tetragonal YSc₂Mg intermetallic in P4mm, No. 99 | r²SCAN | site moments (Y) -0.27 μB